Task: estimate the LMBJ result for Ga<sub>2</sub>SSe in Cm.
Answer: calculated VBM–CBM gap 2.11 eV

Task: estimate the GW (G₀W₀@r2SCAN) result for oxygen in Pnnm.
Answer: calculated VBM–CBM gap 7.67 eV